Computed values

Calculations on Sr5Se4Te (I4/m) with DFT-PBEsol yield a bulk elastic modulus of 43 GPa.
With PET-MAD-S 1.6 (machine-learned potential), we obtain for MoAl2 (Cmcm) a bulk elastic modulus of 146 GPa.